DFT results

Calculations on Lu4AuCu2Ga (R-3m, no. 166) (on the lattice of Sc4AuCu2Ga) with DFT-PBEsol yield a density of states within about 0.2 eV of the Fermi energy of 0.591 states/eV per atom, a modulus of rigidity (Hill average) of 48.10 GPa, a modulus of elasticity (Hill average) of 129.8 GPa, a C11 of 222.7 GPa, a C12 of 109.7 GPa and a C13 of 96.88 GPa.